Calculated properties

Task: estimate the r²SCAN result for intermetallic Sr2Ag3ZnAl4 [P-4m2].
Answer: D(E) averaged from about 0.4 eV below to about 0.4 eV above EF 0.441 states/eV per atom

Q: What does HSE give for niobium titanium oxide (NbTi3O8) [C2/m]?
A: The D(E) averaged from about 0.4 eV below to about 0.4 eV above EF is 0.396 states/eV per atom.

Task: estimate the BEEF-vdW result for barium incorporated on the strontium sublattice (BaSr) in intermetallic SrCuIn3 [I4mm] (1 of 5 replaced).
Answer: D(E) averaged from about 0.4 eV below to about 0.4 eV above EF 0.439 states/eV per atom

Task: estimate the MS0 result for intermetallic Rh3CoRu3Ti [Pmm2].
Answer: D(E) averaged from about 0.4 eV below to about 0.4 eV above EF 0.982 states/eV per atom, spin polarisation of the electronic states near the Fermi level 5.54 % and maximum atom-resolved spin moment 1.732 μ_B